HSE06 at r2SCAN's lattice run on HfO4Zr [Pc, no. 7], C_O–Ti_Hf, polar orthorhombic phase, alternating Hf and Zr (001) planes, -2 charge state, 4-fold coordinated O site, C1 symmetry finished: C-Ti bond distance at the defect site = 1.855 Å